Simulation summary

Rh(EtCp)(COD)/purge/O₂/purge recipe for thermal ALD of Rh on Rh(111), doses: 10 Pa for 2 s then 100 Pa for 10 s, with 5 s purges, cod: 1,5-cyclooctadiene | a mean-field microkinetic model on r2SCAN+rVV10//rev-vdW-DF2 (worse than guessing on published processes) (remark: this model missed its lab check; depends on steps whose barriers are unknown; the model has no sink for the precursor's carbon, so any that stays limits growth; no sign that the precursor is stable; the slab's lower magnetic state isn't used) | highest temperature of the ALD window (scanned from 50 to 400 °C): 400 °C
Ir deposited on Ir(211) by thermal ALD with alternating Ir(MeCp)(CHD) and H₂ pulses, doses: 10 Pa for 2 s then 100 Pa for 10 s, with 5 s purges, chd: 1,3-cyclohexadiene | a mean-field microkinetic model on RPBE//rev-vdW-DF2 (worse than guessing on published processes) (remark: this model missed its lab check; every site acts as a step edge in the model; the precursor already loosens a ligand as it lands; the model has no sink for the precursor's carbon, so any that stays limits growth; no sign that the precursor is stable) | highest temperature of the ALD window (scanned from 50 to 400 °C): 400 °C
thermal atomic layer deposition of Ru on Ru(0001) using CpRu(CO)2Et and HCOOH, doses: 10 Pa for 2 s then 100 Pa for 10 s, with 5 s purges | a mean-field microkinetic model on RPBE//rev-vdW-DF2 (worse than guessing on published processes) (remark: this model missed its lab check; the model has no sink for the precursor's carbon, so any that stays limits growth; no sign that the precursor is stable) | highest temperature of the ALD window (scanned from 50 to 400 °C): 400 °C